Simulation summary

1. low-density a-InGaZnO₄ model with ρ = 4.75 g·cm⁻³, Zn atom (bonded to 4 O; 3.00 Å from the defect) at interstitial H (charge -1; as a hydroxyl; nearest metals Ga at 2.4 Å, Zn at 2.5 Å, In at 2.5 Å, Zn at 3.0 Å and In at 3.0 Å): DFT (r2SCAN) (remark: such values missed their lab check; a learned potential made the glass; it may ionize in a larger cell; metals trap two of the electrons, and in HSE06 such forms are almost never as stable as charge +1) quadrupole coupling C_Q of ⁶⁷Zn 23.5 MHz, field-gradient asymmetry η 0.57